First-principles data

gas-phase proton-transfer reaction SiH2INH2 + NH3 → SiH2(NH2)2 + HI
functional: ωB97M-V//ωB97X-D3(BJ)
remark: this method missed its lab check on activation energies; a lower saddle may exist
transition-state enthalpy at 298 K (relative to the separated reactants, singlet path, step 1 of 2): 33.4 kJ/mol